r²SCAN gives monoclinic NaMoSi₂O₆ [C2/c, #15] a D_calc of 4.07 g/cc and a cohesive energy of 5.90 eV atom⁻¹.